DFT results

According to r2SCAN, Ca₄Pd₃ (space group #191) has a ΔH_f of -0.30 eV atom⁻¹.